First-principles data

Formula	Space group	Method	ΔE_f [eV/atom]	experiment
γ-TeO2	P212121	r2SCAN+D4	-1.1	TeO2 (P41212): formation enthalpy -77.58 kcal/mol (291 K)